- In$_2$Ga$_2$BAs$_5$ (Cm), tellurium on the arsenic site ($\mathrm{Te_{As}}$) (site 2 of 5), 1-in-15 replacement: DFT-LDA theoretical gap between filled and empty levels 0.000 eV
- BaRh$_2$F$_{12}$ (P-1), neutral rhodium vacancy ($\mathrm{V_{Rh}}$), 30-atom supercell: HSE06+D3(BJ) theoretical gap between filled and empty levels 0.319 eV, net spin moment of the cell 9 μB, largest spin moment on one atom 1.277 μB